Computed values

SnSi2Ge3 (11-20) (space group P3m1, trigonal), 8.2-Å-thick slab passivated with hydrogen; PBE; ionization potential (IP) 4.59 eV